crystal & space group & system & method & remark & E$_{form}$ [eV] \\
\hline
Mg2Y3Ag & P4/mmm & neutral Ag vacancy, 24-atom cell, from the pure elements & vdW-DF3-opt2 & doubtful: it includes the strain energy of another functional's geometry & 1.68 \\